| Compound | Case | Theory | Remark | Impurity segregation energy with respect to a substitutional lattice site in bulk NiAl (negative if bound) [eV] |
|---|---|---|---|---|
| W_Ni at the Σ3 (112)[1-10] STGB in CsCl-type NiAl | solute swapped for a Ni atom 2.4 Å from the plane of the boundary, one per 0.80 nm² of boundary area | r2SCAN | not checked against measurements | -0.05 |